First-principles data

Within DFT-r2SCAN, the (1 0 1) melilite-type MgBa2Ge2O7 surface is found to have an ionization potential (IP) of 5.42 eV.
Within DFT-r2SCAN, the (10-11) surface of SrZn2N2 [P-3m1] is found to have an ionization potential (IP) of 3.04 eV.
Within DFT-r2SCAN, the (11-20) Zn7BaO8 surface [P3m1, trigonal] is found to have an ionization potential (IP) of 5.11 eV.
Within DFT-r2SCAN, the (0 1 0) V2SiO5 surface [P-1, triclinic] is found to have an ionization potential (IP) of 4.84 eV.
the (1 0 2) GaIn3P4 surface [I-42m, tetragonal] was studied in DFT-r2SCAN, where its ionization potential (IP) equals 5.44 eV.
the (1 1 0) V2Cr2MgS8 surface [Imm2, orthorhombic] was studied in DFT-r2SCAN, where its ionization potential (IP) equals 5.67 eV.
the (1 0 0) Mg3Se2S surface [Cmc21, orthorhombic] was studied in DFT-r2SCAN, where its ionization potential (IP) equals 6.67 eV.
Within r2SCAN+U, the (1 1 2) MnMg6SrO8 surface [P4/mmm, tetragonal] is found to have an ionization potential (IP) of 5.15 eV.
Within r2SCAN+rVV10, the (1 0 0) SnHgAg2Te2Se2 surface [C2, monoclinic] is found to have an ionization potential (IP) of 5.12 eV.
Within DFT-r2SCAN, the (1 0 0) InLaBaO4 surface [Pca21, orthorhombic] is found to have an ionization potential (IP) of 4.17 eV.
When the (110) surface of ZnSe (F-43m) is measured, the ionisation energy is 6.82 eV ((110) face, photothreshold). the (1 1 0) sphalerite ZnSe surface was studied in r2SCAN+rVV10, where its ionization potential (IP) equals 5.95 eV.
the (0 1 1) monazite-type SrSeO4 surface was studied in r2SCAN+rVV10, where its ionization potential (IP) equals 7.61 eV.
Within DFT-r2SCAN, the (1 1 0) Nb2Sr2O7 surface [C2/m, monoclinic] is found to have an ionization potential (IP) of 6.39 eV.
the (1 1 0) PdSeO4 surface [C2/c, monoclinic] was studied in r2SCAN+rVV10, where its ionization potential (IP) equals 6.96 eV.
the (0 1 0) Zn3HgO4 surface [Pmn21, orthorhombic] was studied in DFT-r2SCAN, where its ionization potential (IP) equals 5.90 eV.
The (100) surface of Mg5Al2Te8 [I-4m2] was studied in DFT-r2SCAN, where its ionization potential (IP) equals 5.64 eV.